Calculated properties

CaAl4O7 in C2/c, Ca 2p core level, reference: calcium, in space group 225 by DFT (r2SCAN) => binding energy from the valence band top 344.68 eV, binding energy shift -1.52 eV, initial state part of the shift -4.71 eV, screening part of the shift 3.19 eV
Bi₂GeS₄ in #166, Bi 4f7/2 core level by hybrid DFT (HSE06) => binding energy from the valence band top 156.22 eV